β-Si3N4, complex of Si-site B and Si-site Ge, charge 0, spin 1/2, about Cs symmetry, nucleus: Si with 4 N at 1.73 to 1.76 Å, 3.22 Å from the atom with the most spin, mean of 2 alike / hybrid DFT (HSE06) (remark: the isotropic part lacks core polarization) / weakest principal silicon-29 hyperfine coupling: 3.36 MHz / ²⁹Si A-tensor principal component of second-largest magnitude: 4.98 MHz / ²⁹Si principal hyperfine coupling constant of largest magnitude: 5.12 MHz
4H-SiC, Si-site Ru, 4H polytype, charge -1, spin 1/2, on the hexagonal site of Si, about Cs symmetry, nucleus: Si with 4 C at 1.85 to 1.90 Å, 3.09 Å from the atom with the most spin, mean of 2 alike / hybrid DFT (HSE06) (remark: the isotropic part lacks core polarization) / weakest principal silicon-29 hyperfine coupling: -16.6 MHz / ²⁹Si A-tensor principal component of second-largest magnitude: -17.5 MHz / ²⁹Si principal hyperfine coupling constant of largest magnitude: -21.1 MHz
c-Si, complex of In at a substitutional site and Co at an interstitial site, charge 0, spin 1, about C3v symmetry, nucleus: Si with 4 Si at 2.36 to 2.39 Å and 1 Co at 2.73 Å, 2.73 Å from the atom with the most spin, mean of 3 alike / hybrid DFT (HSE06) (remark: the isotropic part lacks core polarization) / weakest principal silicon-29 hyperfine coupling: -6.57 MHz / ²⁹Si A-tensor principal component of second-largest magnitude: -7.86 MHz / ²⁹Si principal hyperfine coupling constant of largest magnitude: -8.82 MHz
alpha-quartz SiO2, complex of Si-site Al and Si-site Ga, charge -1, spin 1/2, about C1 symmetry, nucleus: Si with 4 O at 1.58 to 1.63 Å, 3.67 Å from the atom with the most spin / hybrid DFT (HSE06) (remark: the isotropic part lacks core polarization) / weakest principal silicon-29 hyperfine coupling: 0.41 MHz / ²⁹Si A-tensor principal component of second-largest magnitude: 1.18 MHz / ²⁹Si principal hyperfine coupling constant of largest magnitude: 1.36 MHz